First-principles data

Crystal & Space group & Method & Result \\
\hline
Zn2GaSbN4 & Pc & HSE06 & calculated min. direct gap 2.05 eV \\
K2PdPb4 & I4/mcm & r2SCAN+rVV10 & formation energy per atom -0.29 eV atom⁻¹ \\
Li2NiFe2O5 & I4/mmm & r2SCAN+rVV10 & calculated energy band gap 0.00 eV \\
KCu4AsTe & R3m & r2SCAN & calculated energy band gap 0.00 eV \\
CdZn3BeS5 & P1 & PBE & total magnetic moment per atom 0.00 μB per atom \\
CoFeCl6 & R3 & r2SCAN+U & maximum magnetic moment on an individual atom 4.05 Bohr magnetons; J_s 0.00 T; magnetic energy difference ΔE = E_other − E_FM (lowest-energy other order) -3 meV per magnetic atom \\
Cs3NiO2(O2)2 & P-1 & r2SCAN+U & average volume per atom 22.6 Å^3/atom \\
NbVOCl5 & Cc & PBE & calculated density 2.77 g/cm^3; decomposition energy ΔE_d (compound minus competing phases) 63 meV/atom; cohesive energy per atom 4.35 eV atom⁻¹ \\
Lu2Se3 (lutetium(III) selenide) & Pnma & r2SCAN+rVV10 & total magnetic moment per atom 0.00 μB per atom \\
Na4TaO4Cl & C2/c & PBE & formation energy per atom -2.14 eV atom⁻¹ \\
TlGdS2 & R-3m & r2SCAN & formation energy per atom -1.69 eV atom⁻¹ \\
Be2NH & R-3m & HSE06 & calculated min. direct gap 5.79 eV \\